Calculated properties

Formula	System	Functional	Remark	⁶⁷Zn quadrupole coupling C_Q (eQV_zz/h) [MHz]	η (EFG)
reduced-density amorphous InGaZnO4 (ρ = 4.75 g cm⁻³)	Zn atom (bonded to 4 O at 1.91 to 2.07 Å), defect-free quenched configuration #7	r²SCAN	such values missed their lab check; a learned potential made the glass	-21.4	0.68